According to r2SCAN, SnOsTaHf (space group P4/nmm) has a magnetic moment of 0.00 μB per atom.

At the r2SCAN level, Ca2SeS (space group P63/mmc) shows a magnetic moment of 0.00 μB per atom.

At the r2SCAN level, Ba$_2$TlSbO$_6$ (space group Fm-3m) shows a magnetic moment of 0.00 μB per atom.

According to r²SCAN+rVV10, NaLi10Ca4NbSi4S20 (space group I222) has a magnetic moment of 0.00 μB per atom.